At the vdW-DF3-opt2 level, La2ScZn3Ga4 in C222 shows a density of states within about 0.4 eV of the Fermi level of 0.469 states/eV per atom.
At the r²SCAN level, a neutral Mg_{Zr} center (next to 4 Mg, 2 Sc and 6 Zr) in MgScZr2 in Pmm2 (32-atom host supercell) shows a density of states within about 0.4 eV of the Fermi level of 1.053 states/eV per atom.
According to GGA-PBEsol, Cu4MnTeSe3 in Cm has a density of states within about 0.4 eV of the Fermi level of 0.410 states/eV per atom, a spin polarisation near the Fermi level of 56.47 %, a largest spin moment on one atom of 3.282 μB and an energy of mixing from Cu4MnSe4 and Cu4MnTe4 in the I-42m structure of 3.785 meV/atom.
At the r²SCAN level, Cd substituting for Mn in Heusler Co2MnGa in Fm-3m (1 in 8) shows a density of states within about 0.4 eV of the Fermi level of 0.797 states/eV per atom, a spin polarisation near the Fermi level of -8.30 % and a largest spin moment on one atom of 3.138 μB.
According to DFT-LDA, FePd5Sb in P4/mmm has a density of states within about 0.4 eV of the Fermi level of 0.603 states/eV per atom and a largest spin moment on one atom of 3.242 μB.
At the r²SCAN level, LaCoSi3 in I4mm shows a density of states within about 0.4 eV of the Fermi level of 0.347 states/eV per atom.
At the r2SCAN+SOC level, a Bi_{Sn} center in Ti2Sn in P6_3/mmc (1 out of 12) (remark: doubtful: the average over energy may be far from the value at the Fermi level itself, and can even change the other way) shows a density of states within about 0.4 eV of the Fermi level of 0.857 states/eV per atom.
At the r2SCAN+SOC level, a Mg_{Zn} center (next to 3 Pt and 5 Zn) in Ca3Pt4Zn7 in P-1 (1 out of 14) shows a density of states within about 0.4 eV of the Fermi level of 0.368 states/eV per atom.